When BrF<sub>2</sub>Na (#166) is calculated with GW (G₀W₀@PBE), the calculated band gap is 6.35 eV.
When magnesium tin oxide (MgSnO<sub>2</sub>) (#99) is calculated with HSE06@PBE, the calculated band gap is 2.23 eV.
We ran GGA-PBEsol on strontium calcium titanium oxide (SrCaTi<sub>2</sub>O<sub>6</sub>) (#121) ((001) in-plane biaxial strain of -1.6%) and found that its strain normal to the (001) plane is 1.135 %.
We ran vdW-DF-cx on aluminum hydride (Al<sub>2</sub>H) (#166) (remark: doubtful: it includes the strain energy of another functional's geometry) and found that its formation energy is 0.22 eV per atom.
We ran GGA-PBEsol on monoclinic HfO<sub>2</sub> (#14) ((001) in-plane biaxial strain of +4.5%) and found that its longest distance from Hf to its first shell of neighbours is 2.330 Å and its strain normal to the (001) plane is -3.392 %.
When potassium lithium sulfide (K<sub>5</sub>LiS<sub>3</sub>) (#189) is calculated with PBE+D3(BJ), the calculated band gap is 1.64 eV.
We ran r²SCAN on nickel oxide (NiO) (#131) (+1% uniaxial deformation along [100]) and found that its lowest optical phonon at the zone centre (negative if imaginary) is 223.9 cm⁻¹.
When scandium indium oxide (ScInO<sub>3</sub>) (#9) is calculated with MACE-MPA-0 (machine-learned potential), the bulk modulus is 151 GPa.
When cubic PbVO3 (Pm-3m) (at 12 GPa) is calculated with r²SCAN (remark: doubtful), the largest spin moment on one atom is 1.046 μB.
When wurtzite AlN is calculated with HSE, the calculated smallest direct gap is 5.557 eV. When it is measured, the band gap is 6.0 eV (direct).
We ran r²SCAN on GeO<sub>8</sub>Si<sub>2</sub>Zr (#35) and found that its mean electron effective mass is 0.54 electron masses.
When calcium nickel silicide (CaNi<sub>8</sub>Si<sub>3</sub>) (#15) is calculated with GGA-PBE, the lattice constant a is 6.310 Å, the lattice constant b is 13.64 Å, the lattice constant c is 7.484 Å and the β of the conventional cell is 113.5 °.